Computed values

DFT (PBE) gives La2NiSnO6 (P21/c) (+1.5% biaxial strain in the (001) plane) a net magnetic moment μ of 0.20 Bohr magnetons per atom.